crystal  space group  system  functional  remark  result
Mg4SeTe3  I-42m  -0.8% biaxial strain in the (001) plane  PBEsol  -  volume 31.3 Å³ per atom
Sc₄Pd₃PtZn₂  Cm, #8  -  MACE-MPA-0 (machine-learned potential)  -  formation energy -0.80 eV per atom
Sb₂S₂Te  R3m, #160  -  TM  doubtful: it includes the strain energy of another functional's geometry  formation energy -0.24 eV per atom
Mg3MoN4  Pmn21  -  r²SCAN  -  formation energy -1.00 eV per atom
Fr₂Na₃I₂Br₃  C2/m, #12  -  PBEsol  -  bulk modulus 14 GPa
TaPd  P4/nmm, #129  under biaxial strain of -1.5% in the (001) plane  HISS  -  density of states within about 0.2 eV of the Fermi level 0.323 states/eV per atom; energy relative to the unstrained cell 7.614 meV/atom; mean in-plane stress, positive in tension -5.081 GPa
MgCdHg₂Se₄  I4̄2m, #121  -  r²SCAN  -  hole mass (harmonic mean over directions) 0.191 m_e
In₂TeSe  Ima2, #46  -  HSE06  -  hole mass (harmonic mean over directions) 0.306 m_e